Simulation summary

We ran r2SCAN+rVV10 on a free-standing (-111) film of 6 cation layers cut from monoclinic (P21/c) HfO2 (bare, doped with 1 Ce for Hf per 44 Å² cell, dopants in the outermost cation layer) (remark: not checked against measurements) and found that its solution energy (taking up fluorite CeO2 and giving off monoclinic HfO2) is -0.202 eV per Ce and its change on doping in the vacuum-level step (face near the dopants minus far face) is -0.50 eV.